DFT results

Within harmonic transition-state theory on RPBE//rev-vdW-DF2, the reaction cyclo[C(CH3)(NCH3)N(CH3)Si]* → SiC(CH3)(NCH3)2* on Ni/Si-terminated NiSi(010) (axes b < a < c) (remark: the surface itself rearranges; a pose that displaces a surface atom is lower; the barrier may be far too high, as the path may not begin at the reactant's lowest pose) is found to have a log10 of the reverse rate constant in s⁻¹ at 300 °C of 7.0.